{"formula": "NH2/NH3-terminated AlN(0001) (3:1, one adsorbate on each top Al atom)", "case": "F atom (in HF, which has no bond to the surface; bonded to H; donating an H bond to F) of reacted F2 (split into HF (with H from the slab, with no bond to the surface) and F (on Al)), coverage 1.00 per nm²", "xc": "r2SCAN+rVV10", "remark": "the slab has an unscreened polarization field; other products may be lower", "d_F-H [Å]": 0.95, "H···acceptor distance of the hydrogen bond donated to F [Å]": 1.54, "height h above the top non-H atom of the adsorbate-free slab [Å]": 2.1}